DFT results

r²SCAN+rVV10 gives the etch step (*O)Si(OH)3 + H2O(g) + H2O(g) → *OH + H2O(g) + Si(OH)4(g) (H2O breaking the last Si-O back bond, with a second H2O as the proton's relay; once the site has reacted with 2 H2O) on α-quartz SiO$_{2}$ (10$\bar{1}$0) slab, vicinal silanol coverage 7.6 nm⁻² (A$_{cell}$ = 1.31 nm²) (remark: not checked against measurements) a co-adsorption energy of both molecules before reaction (negative if bound) of -1.42 eV and a reaction energy (from the separated reactants to the separated products, at the best site found) of 0.79 eV.